Calculated properties

formula & system & method & remark & ¹¹⁵In C_Q [MHz] \\
\hline
amorphous phase of InGaZnO$_{4}$ (3 K/ps quench) & In atom (bonded to 6 O at 2.06 to 2.45 Å), defect-free, quenched sample 2 & HSE06 on r2SCAN geometries & such values missed their lab check, which had only other elements; a learned potential made the glass & 236 \\